Computed values

Calculations on an O atom (bonded to 1 In and 3 Zn; 3.62 Å from the defect) at an O vacancy holding one H (charge +1; as H on metal; the missing O was bonded to 2 In and 1 Ga; nearest metals Ga at 1.8 Å, In at 2.3 Å, In at 2.4 Å, Ga at 3.3 Å and Zn at 3.4 Å) in low-density amorphous InGaZnO$_{4}$ (4.75 g/cm³) with r2SCAN (remark: such values missed their lab check; a learned potential made the glass) yield an oxygen-17 quadrupolar coupling C_Q of 3.12 MHz and an asymmetry parameter of the nuclear quadrupole interaction of 0.51.